C26H17F2NO4 (P-1, triclinic), pressure: 4 GPa; HSE06+D3(BJ) (remark: doubtful: the cell isn't fully relaxed); computed smallest direct gap 3.631 eV
Cu3BrI2 (Imm2); r2SCAN; average volume per atom 26 Å³ per atom
HfTi2MoC2N2 (P1, triclinic); PET-OMat-S (machine-learned potential); bulk modulus 257 GPa
MgIn7La4Pt2Li2 (P1); r2SCAN; largest Li–ligand distance in the first coordination shell 3.377 Å
InBiNb2O8 (I-4, tetragonal); GAM; average volume per atom 13 Å³ per atom
In3Ga2As3Sb2 (Imm2, orthorhombic), -1.5% [010] uniaxial strain; HSE06; computed smallest direct gap 0.281 eV
RhSbS (Pmn21, orthorhombic); HSE06; computed energy gap 0.6 eV
RuO4 (C2/c, monoclinic), -1% isotropic strain within the (100) plane; r²SCAN+D3(BJ); a-axis length 9.168 Å; cell length b 4.264 Å; lattice parameter c 8.188 Å; crystallographic density D_x 3.822 g/cm3; average nearest-neighbor distance 1.688 Å; minimum first-shell coordination distance d_min of Ru 1.688 Å [experimental value: unstrained RuO4 (monoclinic, C2/c): density 3.29 g/cm³ (relative density)]
YSb (Pm-3m, cubic), at the lattice parameters of LaSb; PBEsol (remark: doubtful); mean magnitude of the group velocity on the Fermi surface 3.371 10⁵ m/s
SiTa (I-4m2, tetragonal); PBEsol; density of states within about 0.2 eV of the Fermi energy 0.505 states/eV per atom; mean magnitude of the group velocity on the Fermi surface 6.364 10⁵ m/s
Sr4As2ClBr (P-1); HSE06; a-axis length 8.895 Å; cell length b 8.944 Å; lattice parameter c 8.968 Å; crystallographic density D_x 4.012 g/cm3; average nearest-neighbor distance 3.083 Å; minimum first-shell coordination distance d_min of Br 3.190 Å
Ca2Ga2O5 (Ima2, orthorhombic), +2% (001) biaxial strain, out-of-plane dimension fixed; evGW0@r²SCAN; computed energy gap 4.1 eV
RbNaZn3O4 (Cm); PBEsol; CBM effective mass 0.24 m_0
TiNBr (R-3m, rhombohedral); rev-vdW-DF2; harmonic mean of the directional hole effective masses 1.040 m_0
MnBiO4 (I41/amd, tetragonal), all spins aligned parallel; TASK; maximum local spin moment 2.115 μ_B
wurtzstannite Cu2ZnSnS4, pressure: 8 GPa; PBEsol; computed energy gap 0.3 eV
In6Al2Sb3As5 (R3m, rhombohedral); PET-OMat-S (machine-learned potential) (remark: without LO-TO splitting); top zone-centre optical mode 343 1/cm
LiCa5Zn5Sn (Imm2, orthorhombic); HSE06; average volume per atom 24 Å³ per atom
V2MoO6 (P-31m, trigonal), +3.6% isotropic strain within the (0001) plane; PBEsol; net magnetic moment μ 0.4 μ_B/atom
Lu3SnC (Pm-3m, cubic); PET-OMat-S (machine-learned potential); Hill shear modulus 68.06 GPa; modulus of elasticity (Hill average) 162.8 GPa; elastic constant C11 197.8 GPa; elastic constant C12 35.12 GPa; elastic constant C44 60.42 GPa; VRH Poisson's ratio 0.196
Ni2Fe2Co2Pd (Pm, monoclinic), Pm configuration, 42% heteroatomic pairs; HSE06; density of states within about 0.4 eV of the Fermi energy 0.348 states/eV per atom; near-E_F spin polarization -39.40 %; maximum local spin moment 3.253 μ_B
PtGeNiSi3 (Pm, monoclinic); r2SCAN; formation energy per atom -0.1 eV per atom
Pb5GeO8 (P-1), +1% biaxial strain in the (001) plane; HSE06; computed energy gap 3.3 eV
PtSe (R-3m, rhombohedral); SCAN; density of states within about 0.2 eV of the Fermi energy 0.496 states/eV per atom; mean magnitude of the group velocity on the Fermi surface 6.798 10⁵ m/s